Computed values

compound  space group  functional  result
Cr2SiBi  P-1  r²SCAN+rVV10  volume 17.7 Å^3/atom
Sr2ZnSiS5  P21  r²SCAN  D_calc 3.12 g/cm³; cohesive energy per atom 4.28 eV per atom
Ba2ScCrN4  P-1  r²SCAN  D_calc 5.26 g/cm³; energy relative to the most stable decomposition products 119 meV atom⁻¹; cohesive energy per atom 5.05 eV per atom
RhInSb2  P21/c  r²SCAN+rVV10  volume 23.9 Å^3/atom
TiRh4Al3  P4/mmm  r²SCAN  volume 13.6 Å^3/atom
maghrebite (MgAl2(AsO4)2(OH)2·8H2O)  -  r²SCAN  theoretical E_gap 5.04 eV
In3Ga2Sb5  C2  r²SCAN+rVV10  volume 32.0 Å^3/atom
VO  Pmmn  HSE06  theoretical E_gap 3.32 eV
MgIn2Ga  P4/mmm  r²SCAN  net spin moment 0.00 μ_B/atom
Ba2CaRuSb3  P-1  r²SCAN  theoretical E_gap 0.00 eV
Fe2SiO4(111) surface  Fddd  r²SCAN  surface energy σ 0.32 J m⁻²
Y2TaTe5  P-1  r²SCAN+rVV10  D_calc 6.38 g/cm³; energy relative to the most stable decomposition products 63 meV atom⁻¹; cohesive energy per atom 4.84 eV per atom; N(E_F) 0.29 per eV per atom